DFT results

MgCaBa (I4mm) was studied in PBEsol (remark: without LO-TO splitting), where its highest zone-center phonon equals 181 cm-1.
Within PBEsol, InZn3LaBa (P3m1) is found to have a lowest optical phonon at the zone centre (negative if imaginary) of 44.15 cm⁻¹.